{"formula": "α-TiPt", "case": "under uniaxial strain of +4.5% in the [010] direction, other dimensions fixed", "xc": "PBEsol", "power reflection coefficient at 589 nm [%]": 49.89, "589 nm refractive index": 3.457, "imaginary part of the refractive index at 589 nm": 2.780, "193 nm refractive index": 1.384, "imaginary part of the refractive index at 193 nm": 2.448}
{"formula": "NbWMo₆", "sg": "P4/mmm, No. 123", "xc": "MS-B86bl", "power reflection coefficient at 589 nm [%]": 58.42, "589 nm refractive index": 3.944, "imaginary part of the refractive index at 589 nm": 3.675, "193 nm refractive index": 0.871, "imaginary part of the refractive index at 193 nm": 3.214}
{"formula": "MoIr3Pt4", "sg": "I4/mmm", "xc": "PBEsol", "power reflection coefficient at 589 nm [%]": 73.28, "589 nm refractive index": 2.909, "imaginary part of the refractive index at 589 nm": 5.316, "193 nm refractive index": 1.128, "imaginary part of the refractive index at 193 nm": 1.888}
{"formula": "Mg₄CuGa", "sg": "I422, No. 97", "case": "P = 8 GPa", "xc": "mBEEF", "power reflection coefficient at 589 nm [%]": 79.34, "589 nm refractive index": 1.890, "imaginary part of the refractive index at 589 nm": 5.315, "193 nm refractive index": 0.377, "imaginary part of the refractive index at 193 nm": 1.759}
{"formula": "ordered Ba₀.₂₅Sr₀.₇₅O₂", "sg": "Pmm2, No. 25", "case": "shear strain of +2.25% between the [001] and [100] directions", "xc": "r²SCAN", "power reflection coefficient at 589 nm [%]": 7.193, "589 nm refractive index": 1.733, "imaginary part of the refractive index at 589 nm": 0.000, "193 nm refractive index": 1.974, "imaginary part of the refractive index at 193 nm": 0.147}
{"formula": "BaBiO₃ (barium bismuth oxide)", "sg": "Pm3̄m, No. 221", "xc": "LDA", "power reflection coefficient at 589 nm [%]": 8.944, "589 nm refractive index": 1.800, "imaginary part of the refractive index at 589 nm": 0.260, "193 nm refractive index": 2.223, "imaginary part of the refractive index at 193 nm": 1.451}
{"formula": "ordered HgSe₀.₇₅S₀.₂₅", "sg": "Cm, No. 8", "xc": "r2SCAN+D3(BJ)", "remark": "doubtful: the cells may differ in a second way, such as a distortion that only some of them made, so their differences needn't come from the stated change", "power reflection coefficient at 589 nm [%]": 30.12}
{"formula": "Cr2B", "sg": "I4/mcm", "case": "+2% uniaxial strain along [001]", "xc": "r²SCAN", "power reflection coefficient at 589 nm [%]": 59.90, "589 nm refractive index": 3.539, "193 nm refractive index": 1.350, "imaginary part of the refractive index at 193 nm": 2.466}
{"formula": "MgCd3", "sg": "Pmmn", "case": "on the lattice of MgAg3", "xc": "PBEsol", "power reflection coefficient at 589 nm [%]": 75.11, "imaginary part of the refractive index at 589 nm": 6.057, "193 nm refractive index": 0.203, "imaginary part of the refractive index at 193 nm": 1.778}
{"formula": "CuMoO4", "sg": "P2/c", "xc": "PBEsol", "power reflection coefficient at 589 nm [%]": 32.05, "589 nm refractive index": 3.346, "imaginary part of the refractive index at 589 nm": 0.899, "193 nm refractive index": 1.809, "imaginary part of the refractive index at 193 nm": 1.125}
{"formula": "Hf₃Ta₂WN₆", "sg": "P3m1, No. 156", "xc": "r2SCAN-L", "power reflection coefficient at 589 nm [%]": 40.26, "589 nm refractive index": 3.137, "imaginary part of the refractive index at 589 nm": 1.972, "193 nm refractive index": 2.659, "imaginary part of the refractive index at 193 nm": 1.673}
{"formula": "Sn₂WMoTe₈", "sg": "P3m1, No. 156", "xc": "r²SCAN", "power reflection coefficient at 589 nm [%]": 40.39, "589 nm refractive index": 3.343, "imaginary part of the refractive index at 589 nm": 1.889, "193 nm refractive index": 1.312, "imaginary part of the refractive index at 193 nm": 2.082}
{"formula": "Na2Cd2GeSn", "sg": "P-6m2", "case": "on the lattice of Na2Zn2GeSn", "xc": "PBEsol", "power reflection coefficient at 589 nm [%]": 39.13, "589 nm refractive index": 2.529, "imaginary part of the refractive index at 589 nm": 2.041, "193 nm refractive index": 0.599, "imaginary part of the refractive index at 193 nm": 1.885}
{"formula": "Mg₃Lu₄Ga", "sg": "P4/mmm, No. 123", "xc": "LDA", "power reflection coefficient at 589 nm [%]": 57.37, "589 nm refractive index": 2.360, "imaginary part of the refractive index at 589 nm": 3.295, "193 nm refractive index": 0.948, "imaginary part of the refractive index at 193 nm": 2.131}
{"formula": "Lu₂NbVO₈", "sg": "C2, No. 5", "case": "P = 4.5 GPa", "xc": "HSE06+BSE", "power reflection coefficient at 589 nm [%]": 16.30, "589 nm refractive index": 2.354}
{"formula": "cubic trisilicon tetranitride", "case": "(111) plane strained biaxially by +3%, remaining dimensions unchanged", "experiment": "unstrained Si3N4 (amorphous): refractive index 2.02 (at 633 nm)", "xc": "HSE06+BSE", "power reflection coefficient at 589 nm [%]": 16.03, "589 nm refractive index": 2.335}